Simulation summary

crystal & symmetry & case & method & result \\
\hline
ZnBiPTe & R3̄m, no. 166 & -0.5% (0001) biaxial strain & HSE06+D3 & volume 25.5 Å³ per atom \\
Y3Pd2Zn4 & C2/m & - & GGA-PBEsol & density of states within about 0.2 eV of the Fermi level 0.643 states/eV per atom \\